Simulation summary

With DFT-r2SCAN, we obtain for orthorhombic Na₂AgP (space group Cmcm) a D_calc of 3.58 g/cm³, an E_compound − E_competing phases of -58 meV atom⁻¹ and an energy of cohesion of 2.53 eV atom⁻¹. With AFQMC on the volume (with the RPA's size correction), we obtain for tetragonal CuBS₂ (space group I4̄2d) a bulk modulus from auxiliary-field quantum Monte Carlo of 115.9 GPa, a volume from auxiliary-field quantum Monte Carlo of 14.07 A^3/atom and a relative change in cell volume on going from DFT to auxiliary-field QMC of 0.1 %. Calculations on rhombohedral BaPtH₆ (space group R3̄m) with DFT-r2SCAN yield a ΔH_f of -0.6 eV atom⁻¹. Calculations on cubic YMnNi₄ (space group F4̄3m) with DFT-r2SCAN yield a ΔH_f of -0.3 eV atom⁻¹. Calculations on hexagonal Sc₂Al (space group P6₃/mmc) with DFT-r2SCAN (remark: the magnetic order is undecided) yield a maximum magnetic moment on an individual atom of 0.32 Bohr magnetons, a spontaneous magnetization of 0.14 T, a magnitude of the spin polarization at the Fermi level of 53 % and a min(E_non-FM) − E_FM of 4 meV per magnetic atom. With DFT-r2SCAN, we obtain for orthorhombic Mn₅Co₆Ge (space group Immm) a net spin moment of 1.8 μB/atom. With r2SCAN+U, we obtain for monoclinic CaFeF₅ (space group P2₁/c) a net spin moment of 0.0 μB/atom. With GW (G0W0@r2SCAN), we obtain for Ag2CdSiTe3Se (space group Cm) a calculated bandgap energy of 1.2 eV.